Simulation summary

Formula & Case & Method & Remark & log10(k$_{reverse}$ [s⁻¹]) at 125 °C, incl. ZPE & log10(k$_{reverse}$ [s⁻¹]) at 400 °C, incl. ZPE \\
\hline
host-network oxygen near the interface of a-InGa$_3$Zn$_2$O$_8$ covered by a-Al$_2$O$_3$ & 6.5 Å into the amorphous InGa3Zn2O8 from interface 2, total charge +1, reaction: O-H → H on another O, sought towards the channel's middle & r²SCAN + transition-state theory with a kT/h prefactor & one path at one site in one model; not checked against measurements & 9.1 & 10.9 \\